A surface Co atom (bonded to 9 Co, and to C and W of the adsorbate; 0.1 Å above the adsorbate-free surface's top heavy atom; one of 2 alike) beside intact adsorbed W(CO)6 on Co(0001) (clean surface) (areal coverage of 1.19 per square nanometer) was studied in PBEsol ΔSCF on r²SCAN+rVV10 geometries (remark: its lab check passed, but had no case like this; at best metastable, as a reacted form is lower; about the mean of a spin-split line), where its core-level Co 2p3/2 binding-energy shift (relative to the substrate's own line) equals 0.10 eV.

A Co atom (bonded to H and 4 C, and to 3 Rh of the surface) of intact adsorbed CoCp2 on Rh(111) (clean surface) (areal coverage of 1.01 per square nanometer) was studied in RPBE ΔSCF on r²SCAN+rVV10 geometries (remark: not checked against measurements; partly dissociated, with a bond stretched by over 18%; includes a rearrangement of the slab; about the mean of a spin-split line; less sure for a transition metal in a compound), where its core-level Co 2p3/2 binding-energy shift (relative to Co bonded to 7 C in gaseous CoCp(CO)2, after adding the adsorbate-free surface's work function) equals -3.66 eV.